{"compound": "HgMnSe2", "space_group": "P3m1", "method": "DFT-PBEsol", "density of states within about 0.2 eV of the Fermi level [states/eV per atom]": 0.052, "spin polarisation near the Fermi level [%]": 16.12, "largest spin moment on one atom [μB]": 4.154}
{"compound": "NbSe2", "system": "2D form, ε = +2% along the shortest lattice translation, zero transverse strain", "method": "SCAN", "density of states within about 0.2 eV of the Fermi level [states/eV per atom]": 0.909}
{"compound": "AuAgSn8", "space_group": "C222", "system": "with the lattice vectors of AuCuSn8", "method": "DFT-PBEsol", "remark": "doubtful", "density of states within about 0.2 eV of the Fermi level [states/eV per atom]": 0.445}
{"compound": "PbFe2SnO6", "space_group": "Fm-3m", "method": "DFT-PBE", "density of states within about 0.2 eV of the Fermi level [states/eV per atom]": 0.386, "spin polarisation near the Fermi level [%]": -2.70, "largest spin moment on one atom [μB]": 2.724}
{"compound": "Ti2CoCu", "space_group": "P4/mmm", "system": "+2% biaxial strain in the (100) plane", "method": "DFT-PBE", "density of states within about 0.2 eV of the Fermi level [states/eV per atom]": 1.235, "spin polarisation near the Fermi level [%]": 9.11, "largest spin moment on one atom [μB]": 0.696, "energy relative to the unstrained cell [meV/atom]": 4.539, "mean in-plane stress, positive in tension [GPa]": 2.546}
{"compound": "Sn2Si3Ge5", "space_group": "Cm", "system": "+2.4% isotropic strain within the (100) plane", "method": "DFT-PBE", "remark": "doubtful", "density of states within about 0.2 eV of the Fermi level [states/eV per atom]": 0.025}
{"compound": "CrTaTe4", "space_group": "P2/m", "system": "ε_[010] = -1%, uniaxial", "method": "DFT (LDA)", "density of states within about 0.2 eV of the Fermi level [states/eV per atom]": 0.410, "spin polarisation near the Fermi level [%]": -3.80, "largest spin moment on one atom [μB]": 2.663}
{"compound": "tetragonal perovskite SrRuO3", "space_group": "I4/mcm", "system": "ε_[100] = +0.75%, uniaxial", "method": "DFT-PBEsol", "density of states within about 0.2 eV of the Fermi level [states/eV per atom]": 0.542, "spin polarisation near the Fermi level [%]": -20.19, "largest spin moment on one atom [μB]": 0.858, "energy relative to the unstrained cell [meV/atom]": 0.359, "uniaxial stress, positive in tension [GPa]": 1.391, "experimental value": "unstrained SrRuO3 (perovskite, Pnma): ordered moment 1.4 μB (for Ru, neutron diffraction)"}